DFT results

## Hf₄S₂Se₁₀TiZr in P1, triclinic
PET-OMAD-S (machine-learned potential) results
remark: doubtful: it includes the strain energy of another functional's geometry
energy of mixing from Hf2TiSSe5 and Hf2ZrSSe5 in the Cm structure: 1.906 meV/atom